MoRu in Pmma
functional: r2SCAN
lowest zone-center optical phonon frequency (negative if imaginary): 38.25 1/cm

PtAu4 in I4/m, +1.5% biaxial strain in the (100) plane
functional: PET-OMAD-S (machine-learned potential)
remark: without LO-TO splitting
maximum zone-center phonon frequency (no LO-TO splitting): 141 1/cm

ordered Hg0.25Mg0.75Te in P-43m
functional: r2SCAN
static k value: 10.1

AgCuZnPbTe4 in I-4
functional: PET-MAD-S 1.6 (machine-learned potential)
remark: metallic, and in good metals electrons carry most of the heat; the lattice part leaves out scattering by electrons, so may be too high
lowest zone-center optical phonon frequency (negative if imaginary): 43.99 1/cm
direction-averaged lattice contribution to the thermal conductivity at 300 K: 3.363 W m⁻¹ K⁻¹
κL (⊥ c, 300 K): 3.457 W m⁻¹ K⁻¹
lattice thermal conductivity κL along c at 300 K: 3.175 W m⁻¹ K⁻¹
κl,avg (300 K, no isotope scattering): 3.385 W m⁻¹ K⁻¹

GaLiMgO3 in Imm2
functional: PBEsol
static k value: 14.8

anatase-type NOTa
functional: PET-OMAD-S (machine-learned potential)
direction-averaged lattice contribution to the thermal conductivity at 300 K: 9.074 W m⁻¹ K⁻¹
κL (⊥ c, 300 K): 11.45 W m⁻¹ K⁻¹
lattice thermal conductivity κL along c at 300 K: 4.325 W m⁻¹ K⁻¹
κl,avg (300 K, no isotope scattering): 9.077 W m⁻¹ K⁻¹

CaRuSn in P4/nmm
functional: rev-vdW-DF2
average DOS within approximately ±0.2 eV of the Fermi level: 0.447 states/eV per atom

Mg2Zn2S2SeTe in Pm
functional: vdW-DF3-opt1
hole effective mass mh* harmonically averaged over directions: 0.381 m₀
E_mix (ref. Zn4S2SeTe and Mg4S2SeTe, both Pm): -1.119 meV per atom

O4SbY in P21/c
functional: MACE-MPA-0 (machine-learned potential)
remark: without LO-TO splitting
maximum zone-center phonon frequency (no LO-TO splitting): 722 1/cm

SrCu2Se2 in P-3m1
functional: SevenNet-0 (machine-learned potential)
V/N: 21.5 Å^3/atom

Ni2GaAl in P4/mmm
functional: MS-PBEl
average DOS within approximately ±0.2 eV of the Fermi level: 0.427 states/eV per atom
mean carrier speed at the Fermi energy: 6.954 10⁵ m/s
total-energy difference E − E_Fm-3m: 2.41 meV per atom

Au5Pd in Cmmm
functional: PET-OMat-S (machine-learned potential)
V/N: 17.4 Å^3/atom

AgPdScZn in Imm2
functional: PBEsol
average DOS within approximately ±0.4 eV of the Fermi level: 0.541 states/eV per atom

stannite-type copper cadmium tin sulfide, under uniaxial strain of +1.2% in the [001] direction
functional: r2SCAN
lowest zone-center optical phonon frequency (negative if imaginary): 61.48 1/cm

HfSnPt2Se8 in P2/m, -1.2% uniaxial strain along [100]
functional: r2SCAN+D3(BJ)
remark: without LO-TO splitting
maximum zone-center phonon frequency (no LO-TO splitting): 246 1/cm

CrRh3 in Pm-3m
functional: r2SCAN
heat of formation: -0.15 eV/atom